{"compound": "Zr2Cu3AgSi4", "space_group": "C222", "method": "HSE", "density of states N(E) averaged over approximately E_F ± 0.2 eV [states/eV per atom]": 0.149}
{"compound": "Sn3Si4Ge7", "space_group": "R3m", "system": "R3m order with 43% unlike pairs", "method": "GFN1-xTB (tight binding)", "E_rel (reference: R3m ordering, 29% unlike pairs) [meV/atom]": -11.29}
{"compound": "LaMg6Sc", "space_group": "P4/mmm", "method": "HSE", "remark": "doubtful: it includes the strain energy of another functional's geometry", "ΔE_f [eV atom⁻¹]": -0.09}
{"compound": "KRb3Li4Te4", "space_group": "I4mm", "system": "-1.5% biaxial strain in the (001) plane, other dimensions held", "method": "WC", "electron effective mass m* [mₑ]": 0.23}
{"compound": "MgPd4Sb3Sr2", "space_group": "P-4m2", "method": "revTPSS", "density of states N(E) averaged over approximately E_F ± 0.2 eV [states/eV per atom]": 0.414}
{"compound": "Al5As4InP2", "space_group": "P3m1", "system": "external pressure of 0.5 GPa", "method": "MS1", "electron effective mass m* [mₑ]": 0.35}
{"compound": "HfMo6P4", "space_group": "P-6m2", "method": "MACE-MPA-0 (machine-learned potential)", "bulk modulus K [GPa]": 195}
{"compound": "TaV2Rh3Ni6", "space_group": "C2/m", "method": "r²SCAN+SOC", "density of states N(E) averaged over approximately E_F ± 0.4 eV [states/eV per atom]": 0.844}
{"compound": "beta-CCuNS", "space_group": "P63mc", "method": "HSE", "electron effective mass m* [mₑ]": 0.79}
{"compound": "BaSrLi2Sb2", "space_group": "P-3m1", "method": "GGA-PBEsol", "average volume per atom [A^3/atom]": 28.8}
{"compound": "Mg2GaAl3O8", "space_group": "R3m", "method": "GGA-PBEsol", "stiffness matrix element C33 [GPa]": 360.7, "stiffness matrix element C44 [GPa]": 83.61, "Hill-averaged Poisson ratio": 0.274, "isotropic aggregate V_P [km s⁻¹]": 8.918, "isotropic aggregate V_S [km s⁻¹]": 4.973, "Debye temperature from elastic constants [K]": 774.8}
{"compound": "AlC3Cr2Ti2", "space_group": "P63/mmc", "method": "GGA-PBEsol", "computed band gap [eV]": 0.00}
{"compound": "carbon dioxide", "space_group": "Pbcn", "method": "DFT-LDA", "energy relative to the P42/mnm phase [meV/atom]": 7.31}
{"compound": "Ba4In", "space_group": "I4/m", "method": "r²SCAN", "ΔE_f [eV atom⁻¹]": -0.26}
{"compound": "Co2Pd2Ni3", "space_group": "Cm", "method": "r²SCAN", "net magnetic moment μ [μB/atom]": 0.95}
{"compound": "CdMgTe4Zn2", "space_group": "P3m1", "method": "TASK", "hole effective mass m_h* harmonically averaged over directions [mₑ]": 0.379}
{"compound": "CoCuRuTi3", "space_group": "I4/mmm", "system": "(001) plane strained biaxially by +1.5%, remaining dimensions unchanged", "method": "GGA-PBEsol", "density of states N(E) averaged over approximately E_F ± 0.4 eV [states/eV per atom]": 0.945, "DOS spin polarization near E_F [%]": 10.99, "largest on-site spin moment [μB]": 0.733, "ΔE vs. the undeformed cell [meV/atom]": 6.658, "average in-plane normal stress (+ tensile, − compressive) [GPa]": 5.463}
{"compound": "BaO4Pb3", "space_group": "Cmmm", "method": "GGA-PBEsol", "ΔE_f [eV atom⁻¹]": -1.38}
{"compound": "Mg2S5Zn3", "space_group": "Imm2", "method": "GGA-PBEsol", "average volume per atom [A^3/atom]": 20.5}
{"compound": "NbTe6W2", "space_group": "Cm", "method": "rVV10", "average volume per atom [A^3/atom]": 26.9}
{"compound": "Ag2MgSe4Zr", "space_group": "I-4", "system": "(001) plane strained biaxially by +3.6%, remaining dimensions unchanged", "method": "r²SCAN", "hole effective mass m_h* harmonically averaged over directions [mₑ]": 1.191, "ΔE vs. the undeformed cell [meV/atom]": 20.53, "average in-plane normal stress (+ tensile, − compressive) [GPa]": 3.064}
{"compound": "C21H12OSe2", "space_group": "P2/c", "method": "rVV10", "electron effective mass m* [mₑ]": 2.75}
{"compound": "AgNi2IO6", "space_group": "R3", "method": "r²SCAN", "remark": "not the ground state", "computed band gap [eV]": 0.64}
{"compound": "Ti2MoWAg6Al6", "space_group": "Fmmm", "system": "+2.4% uniaxial strain along [010], other dimensions held", "method": "DFT-LDA", "density of states N(E) averaged over approximately E_F ± 0.4 eV [states/eV per atom]": 0.714}